Simulation summary

rev-vdW-DF2 run on Ir(CH3NC(CH3)NCH2)(CO)2 adsorbed on Al/Ir-terminated IrAl(110) finished: total net Bader charge summed over the adsorbate atoms = -0.81 e, change in work function due to adsorption of one adsorbate per 1.79 nm² = -0.38 eV, maximum harmonic vibrational wavenumber of the adsorbate = 3051 cm⁻¹
RPBE//rev-vdW-DF2 run on SiHCH2CHCH2(ads) → CH2CHCH2(ads) + SiH(ads) on mixed-terminated (Ni/Si) NiSi(111) (remark: not checked against measurements; the surface itself rearranges) finished: reaction energy relative to isolated adsorbed species, without coadsorbate interactions = -0.76 eV
DFT-LDA run on a stack of MoSe2, WSe2 and WSe2 (bottom to top) in AbA BcB CbC stacking, sites lettered from the bottom, anions in capitals, strained to a common lattice (remark: not checked against measurements) finished: valence band edge E_v relative to the vacuum above the top surface = -5.135 eV, CBM vs. vacuum (top surface) = -4.147 eV
PBE0-D3(BJ)//ωB97X-D3(BJ) run on gas-phase ion-pair formation e⁻ + SiH(NEt2) → Si(NEt2)⁺ + H⁻ + e⁻ (remark: not checked against measurements) finished: thermochemical reaction threshold ΔE(0 K) = 8.59 eV